| Compound | Space group | Case | Method | Remark | Result |
|---|---|---|---|---|---|
| MnZrO3 | R3c | - | r2SCANh | - | E_form -3.04 eV/atom |
| MgZn4Te5 | P3m1 | - | AMSET without the carriers' screening of phonons (r2SCAN's bands fitted to HSE06's, with spin-orbit coupling) | - | relative contribution of polar optical phonons to hole scattering in the pure crystal at 900 K 95 %; AMSET peak σS² along the most favorable axis divided by σS² along the least favorable axis at equal p-type doping and 900 K 6.0; AMSET best-axis power factor S²σ at optimal hole doping at 900 K 13.9 μW/(cm K²); AMSET electrical conductivity at 900 K for a hole concentration of 10¹⁹ cm⁻³ 15 S/cm; μh (p = 10¹⁹ cm⁻³, 900 K, AMSET) 9 cm2/V·s |
| Ba6BiP3 | Pmn21 | - | DFT-HSE06 | - | theoretical smallest valence-to-conduction band separation at the same k-point 1.36 eV |
| Ba3(BO3)As | P63/mmc | (0001) surface | DFT-r2SCAN | may be polar | surface energy σ 0.67 J/m^2 |